First-principles data

- the reaction SiH3F* → SiH3* + F* on Ru(0001): rev-vdW-DF2 (remark: this method missed its lab check; it probably has a faster way to split; only an estimate, as no saddle converged; a reactant or product has no intact minimum) E_TS − E(gas-phase reactant) -1.40 eV
- the reaction AlH2Cl* → AlHCl* + H* on Ir(111): rev-vdW-DF2 (remark: this method missed its lab check) E_TS − E(gas-phase reactant) -3.98 eV